DFT results

Ga4AlP5 (space group Imm2), (100) surface, 5.8 Å film / r2SCAN+D3(BJ) / ionization potential: 5.69 eV
B2NAs (space group C2/m), (010) surface, 6.6 Å film / DFT-PBEsol / ionization potential: 5.09 eV
WS2, sheet / DFT (LDA) / ionization potential: 6.07 eV
ordered Ge0.5Si0.5C(11-20) (space group R3m), 6.3 Å layer with hydrogen surface passivation / HSE06@PBE / ionization potential: 5.47 eV